First-principles data

Crystal & Space group & Functional & Calculated direct band gap [eV] \\
\hline
TlPbBr2Cl & Cmcm & r²SCAN+rVV10 & 3.04 \\
Pb2FeSbO6 & C2/m & r²SCAN & 1.69 \\